DFT results

r²SCAN+rVV10 run on AlMe2(OiPr) adsorbed on bare amorphous InGaZnO4, intact molecule, surface coverage 0.86 nm^-2 (remark: one small patch, and a learned potential made the glass) finished: deformation energy of the surface = 0.64 eV, deformation energy of the adsorbate = 1.00 eV, interaction energy of the deformed adsorbate and surface = -5.03 eV, nonlocal dispersion term of the adsorption energy = -0.48 eV
PBEsol on HSE06 geometries run on low quartz (SiO2), N_{O}-Mg_{Si} complex, charge -1, spin 1, about C1 symmetry, nucleus: Mg with 3 O at 1.84 to 1.86 Å and 1 N at 2.12 Å, part of the defect, 2.12 Å from the atom with the most spin finished: quadrupole coupling eQVzz/h of ²⁵Mg = 20.0 MHz, net spin on the atom (in its Voronoi cell) = 0.002 electrons